Calculated properties

compound  symmetry  system  functional  remark  result
monoclinic Na₅NpO₆  C2/m, No. 12  Mg_{Na} (site 3 of 3), 1/15 substitution  DFT-HSE06  doubtful: the run may have ended in a false, metastable or unconverged electronic or spin state  calculated widest gap in the density of states around EF 2.183 eV; calculated energy of the lowest unoccupied state relative to the highest occupied state 2.183 eV; maximum local spin moment 0.666 μ_B
rhombohedral CsIBr₂ (cesium dibromoiodide)  R3̄m, No. 166  -  DFT-HSE06  -  calculated direct band gap 3.321 eV
K4BiSb3S4Se4  Cm  -  DFT-HSE06  doubtful: it includes the strain energy of another functional's geometry  KBiSSe–KSbSSe mixing energy (Cm endmembers as reference) 5.964 meV atom⁻¹
tetragonal Nb₅Cu  P4/mmm, No. 123  (110) face, 9.3 Å thick film  r²SCAN+SOC  -  electron work function 4.5 eV
orthorhombic CuSbSe  Pnma, No. 62  (010) face, 10.2 Å thick film  DFT-r2SCAN  -  electron work function 4.9 eV
monoclinic CaNb₂O₆ (calcium metaniobate)  C2/m, No. 12  Va_{Ca}⁰, periodic cell with 36 atoms  DFT-r2SCAN  -  net μ_spin per cell 2 μ_B; maximum local spin moment 0.582 μ_B
GeSiO4  Cm  -  DFT (LDA)  -  calculated widest gap in the density of states around EF 4.432 eV; calculated energy of the lowest unoccupied state relative to the highest occupied state 4.432 eV
orthorhombic GaBN₂  Amm2, No. 38  -  PET-OMat-S (machine-learned potential)  doubtful: it includes the strain energy of another functional's geometry  enthalpy of formation -0.6 eV per atom
antifluorite magnesium germanide  Fm3̄m, No. 225  (110) face, 9.0 Å thick film  MGGAC  -  E_vac − E_VBM 4.2 eV
Ti4Co7Ge6  Im-3m  W substituting for Ge, 1 in 12  DFT-HSE06  doubtful: it includes the strain energy of another functional's geometry  substitution energy E_sub 1.3 eV
TiPtCuAl  F-43m  neutral H interstitial, 32-atom cell  vdW-DF3-opt1  -  density of states within about 0.4 eV of the Fermi energy 0.379 states/eV per atom
tetragonal V₈Cr  I4/mmm, No. 139  (100) face, 13.3 Å thick film  MACE-MPA-0 (machine-learned potential)  -  surface energy γ 2.8 J/m2
CuF₃ (copper(III) fluoride)  -  Br_{F} in a sheet, 1/24 substitution  DFT-r2SCAN  doubtful: two programs disagree under PBEsol  net μ_spin per cell 16 μ_B; maximum local spin moment 1.202 μ_B
rhombohedral MgCdZn₂Te₄  R3m, No. 160  (112̄0) face, 11.0 Å thick film  DFT-HSE06  -  surface energy γ 0.3 J/m2
orthorhombic Fe₅CoPt₄  Pmmm, No. 47  (110) face, 8.6 Å thick film  DFT-PBEsol  -  average distance from each atom to its closest neighbor 2.536 Å; slab thickness between the outermost nuclei 6.537 Å; separation of the closest pair of atoms 2.396 Å
Ag4Al3  R3  neutral Ag vacancy (site 1 of 2), 28-atom cell  DFT-r2SCAN  -  density of states within about 0.4 eV of the Fermi energy 0.293 states/eV per atom
orthorhombic CsClF₂  Pnnm, No. 58  Va_{F}⁰, 32-atom supercell, referenced to the pure elements  DFT-HSE06  doubtful: it includes the strain energy of another functional's geometry  E_form 2.1 eV
trigonal SrMg₂As₂  P3̄m1, No. 164  (112̄0) face, 17.6 Å thick film  DFT-r2SCAN  -  surface energy γ 0.9 J/m2
Sc3Hf3MnTeSe  P-6  -  PBEsol+DMFT  -  calculated electronic band gap 0.0 eV
orthorhombic SrTeO₄ (strontium tellurate)  Pbcn, No. 60  (100) face, 8.4 Å thick film  HISS  -  electron affinity χ 4.3 eV
monoclinic ZrGa₂Al₃  C2/c, No. 15  (001) face, 7.8 Å thick film  DFT-r2SCAN  -  average distance from each atom to its closest neighbor 2.652 Å; slab thickness between the outermost nuclei 6.446 Å; separation of the closest pair of atoms 2.516 Å
rhombohedral La₆RhCo  R3̄, No. 148  (112̄0) face, 10.1 Å thick film  DFT-r2SCAN  -  density of states within about 0.2 eV of the Fermi energy 1.150 states/eV per atom
kesterite CZTSe  I4̄, No. 82  Cl_{Se}, 1/20 substitution  DFT (LDA)  doubtful: it includes the strain energy of another functional's geometry  substitution energy E_sub -0.1 eV
tetragonal Pt₄AgZn₅  P4/mmm, No. 123  (101) face, 8.4 Å thick film  r²SCAN+SOC  doubtful: it includes the strain energy of another functional's geometry  surface energy γ 1.7 J/m2